Q: What does DFT-HSE06 give for CuAu-ordered GaAlN2 (space group P-4m2) (+2.4% biaxial strain in the (001) plane)?
A: The computed smallest direct gap is 4.059 eV.

Task: estimate the DFT-PBEsol result for Pb<sub>2</sub>MgS<sub>2</sub>Se (space group No. 164) (remark: doubtful: the gap is so narrow that the bands may be inverted).
Answer: hole mass (harmonic mean over directions) 0.230 m_e

Q: What does DFT-PBEsol give for zinc-blende beryllium telluride (-1% uniaxial strain parallel to [111])?
A: The mean electron mass is 0.34 m_e.

Q: What does r2SCAN+D3(BJ) give for 2H-tin(IV) sulfide (remark: doubtful)?
A: The hole mass (harmonic mean over directions) is 0.607 m_e.

Task: estimate the DFT-PBEsol result for RbNaBr2 (space group P4/mmm).
Answer: bulk modulus 17 GPa

Task: estimate the DFT-PBEsol result for HfTaNbC<sub>3</sub> (space group No. 107).
Answer: computed band gap 0.00 eV

Q: What does DFT-PBEsol give for zinc silicon nitride (ZnSiN<sub>2</sub>) (space group No. 156) ((0001) plane strained biaxially by -2%)?
A: The hole mass (harmonic mean over directions) is 0.664 m_e, the shear modulus (Hill average) is 98.92 GPa, the Young's modulus (Hill average) is 256.2 GPa, the elastic constant C11 is 356.8 GPa and the elastic constant C12 is 147.7 GPa.

Task: estimate the MACE-MPA-0 (machine-learned potential) result for InGaN2 (space group P3m1) (+1.2% biaxial strain in the (0001) plane).
Answer: volume 14.1 Å³/atom